Calculated properties

With DFT-PBEsol, we obtain for GeSbO2I (space group I4mm) a reciprocal of the direction-averaged inverse hole effective mass of 1.130 m_0. With HSE12s, we obtain for Bi$_2$V$_2$ZrSc (space group I4mm, #107) (cell parameters taken from ScZrV$_2$Sb$_2$) a calculated bandgap of 0.00 eV. Calculations on LaMg$_2$As$_2$ (space group P-3m1, #164) with DFT (LDA) (remark: without LO-TO splitting) yield a maximum zone-center phonon frequency (no LO-TO splitting) of 280 1/cm. With HSE12, we obtain for CsRb5Cl2Br4 (space group C2/m) a calculated bandgap of 5.85 eV. Calculations on FeCeGe$_3$ (space group I4mm, #107) (5 GPa) with DFT-PBEsol yield a cell volume per atom of 16.9 Å3/atom. With DFT-HSE06, we obtain for ordered Ga$_{0.2}$In$_{0.8}$P$_{0.4}$As$_{0.6}$ (space group Imm2, #44) a cell volume per atom of 26.2 Å3/atom. With OFR2, we obtain for K$_2$O (space group P4$_2$/mnm, #136) (remark: doubtful) a reciprocal of the direction-averaged inverse hole effective mass of 3.990 m_0. With SevenNet-0 (machine-learned potential), we obtain for Sr3Ca3GeS8 (space group R-3m) a cell volume per atom of 26.1 Å3/atom.